{"formula": "ZrO₂ in the monoclinic P21/c phase", "case": "coherent with the (111) plane of the polar phase at +2% biaxial strain, in its own most stable orientation", "xc": "DFT-LDA", "remark": "not checked against measurements", "ε_r^S (static, mean)": 20.9, "static relative permittivity perpendicular to the film plane, strain held fixed, long axis inclined about 55° and twofold axis about 55° to the normal, the normal within the obtuse monoclinic angle": 21.4, "one third of the trace of the optical dielectric tensor": 5.47, "lowest principal static dielectric constant at constant strain": 17.7, "intermediate principal static dielectric constant at constant strain": 21.8, "highest principal static k value at fixed strain": 23.1}
{"formula": "P21/c monoclinic Hf₀.₅Zr₀.₅O₂ with 3.12% La and 3.12% Sc cation-site substitution and 1.56% compensating O-site vacancies", "case": "fully relaxed, single Hf₁₅Zr₁₅LaScO₆₃ SQS", "xc": "r²SCAN+rVV10", "ε_r^S (static, mean)": 18.9, "lowest principal static dielectric constant at constant strain": 15.8, "intermediate principal static dielectric constant at constant strain": 19.9, "highest principal static k value at fixed strain": 20.9}
{"formula": "monoclinic (P21/c) HfO2 with Sr on 3.12% of the cation sites and compensating vacancies on 1.56% of the O sites", "case": "clamped to the polar phase's (001) plane at -3% biaxial strain, in its own lowest orientation, one quasi-random Hf31SrO63 cell", "xc": "r2SCAN meta-GGA", "remark": "not checked against measurements", "ε_r^S (static, mean)": 16.9, "static κ normal to the film at fixed strain, long axis out-of-plane, 2-fold axis in-plane": 14.9, "one third of the trace of the optical dielectric tensor": 4.55, "lowest principal static dielectric constant at constant strain": 14.4, "intermediate principal static dielectric constant at constant strain": 17.8, "highest principal static k value at fixed strain": 18.5}
{"formula": "polar Pca2₁ phase of HfO₂ with 6.25 cat.% B and compensating vacancies on 1.56% of O sites", "case": "fully relaxed, single Hf₃₀B₂O₆₃ SQS", "xc": "HSE06 hybrid DFT", "ε_r^S (static, mean)": 20.7, "ε_11^S (static, a = long axis)": 18.0, "κ along b (static, fixed strain)": 21.5, "clamped static relative permittivity along the polar axis c": 22.5}
{"formula": "polar Pca2₁ phase of ZrO₂ with 6.25 cat.% Y and compensating vacancies on 1.56% of O sites", "case": "fully relaxed, single Zr₃₀Y₂O₆₃ SQS", "xc": "HSE06 hybrid DFT", "ε_r^S (static, mean)": 25.0, "one third of the trace of the optical dielectric tensor": 4.60, "ε_11^S (static, a = long axis)": 20.9, "κ along b (static, fixed strain)": 26.3, "clamped static relative permittivity along the polar axis c": 27.9}
{"formula": "Al,F-codoped t-Hf₀.₅Zr₀.₅O₂ (P42/nmc) with 3.12% Al on the cation sublattice and 1.56% F on the anion sublattice", "case": "fully relaxed, single Zr₁₆Hf₁₅AlO₆₃F SQS", "xc": "DFT (PBEsol)", "remark": "the same calculation in r2SCAN+rVV10 missed its lab check; functionals disagree widely", "ε_r^S (static, mean)": 59.1, "lowest principal static dielectric constant at constant strain": 19.6, "intermediate principal static dielectric constant at constant strain": 74.7, "highest principal static k value at fixed strain": 83.1}
{"formula": "monoclinic (P21/c) Hf0.5Zr0.5O2 with S on 6.25% of the anion sites", "case": "fully relaxed, single Hf₁₆Zr₁₆O₆₀S₄ SQS", "xc": "r2SCAN meta-GGA", "ε_r^S (static, mean)": 21.4, "lowest principal static dielectric constant at constant strain": 18.0, "intermediate principal static dielectric constant at constant strain": 22.1, "highest principal static k value at fixed strain": 24.0}
{"formula": "HfO₂:Ce in the polar orthorhombic phase at 12.5% cation substitution, the dopants filling adjacent (100) cation planes in turn", "case": "no external stress, supercell composition Hf₂₈Ce₄O₆₄", "xc": "DFT-LDA", "ε_r^S (static, mean)": 23.7, "ε_11^S (static, a = long axis)": 20.8, "κ along b (static, fixed strain)": 25.6, "clamped static relative permittivity along the polar axis c": 24.7}